Computed values

vdW-DF3-opt1 run on CuNi2Sc3 [P-3m1], -2.4% biaxial strain in the (0001) plane finished: density of states N(E) averaged over approximately EF ± 0.4 eV = 0.717 states/eV per atom
rVV10 run on VZrHfS6 [Cm], no spin finished: density of states N(E) averaged over approximately EF ± 0.4 eV = 0.652 states/eV per atom, ΔE with respect to the FM-initialized state = 112.0 meV per V atom
revTPSS run on NbO2 [C2/m] finished: density of states N(E) averaged over approximately EF ± 0.4 eV = 0.285 states/eV per atom
HSE06 run on Ni4RuCo3Si4 [P-1], -2% biaxial strain in the (100) plane finished: density of states N(E) averaged over approximately EF ± 0.4 eV = 0.482 states/eV per atom